First-principles data

| compound | symmetry | case | functional | zero phonon line (electron capture at charge +2) [eV] | relaxation energy (electron capture at charge +2) [eV] | mean phonon energy (electron capture at charge +2) [meV] | lower bound on the Huang Rhys factor (electron capture at charge +2) | classical barrier to nonradiative capture (electron capture at charge +2) [eV] | emission peak if radiative (electron capture at charge +2) [eV] |
|---|---|---|---|---|---|---|---|---|---|
| MgO | Fm-3m | interstitial Ni | DD-RSH-CAM | 4.39 | 1.66 | 75 | 22.2 | 1.12 | 2.73 |